Simulation summary

Task: estimate the PBEsol on r2SCAN+rVV10 geometries result for a ferroelectric o-phase (Pca21) HfO<sub>2</sub> (001) layer between two grounded O-terminated IrO<sub>2</sub> (100) contacts (8 cation planes thick, rutile IrO2 strained to fit the film, abrupt single-domain model, polarization counted from cubic fluorite) (remark: the same calculation in HSE06 missed its lab check; the electrode is strained by up to 5.1%; the film became distorted at an interface).
Answer: electron barrier (interface that the polarization points away from) 3.44 eV, electron barrier (interface that the polarization points toward) 1.65 eV, hole barrier (interface that the polarization points away from) 0.91 eV and hole barrier (interface that the polarization points toward) 2.70 eV

Q: What does r2SCAN+rVV10 give for a shorted capacitor of polar (Pca21) Hf0.5Zr0.5O2 (001) between Si-ended CoSi2(001) electrodes (10 cation planes thick, ordered alloy, fluorite-type CoSi2 strained to fit the film, abrupt single-domain model, polarization counted from cubic fluorite) (remark: the same calculation in HSE06 missed its lab check; the electrode is strained by up to 5.1%)?
A: The electron barrier (interface that the polarization points away from) is 1.56 eV, the electron barrier (interface that the polarization points toward) is 1.51 eV, the hole barrier (interface that the polarization points away from) is 3.03 eV and the hole barrier (interface that the polarization points toward) is 3.08 eV.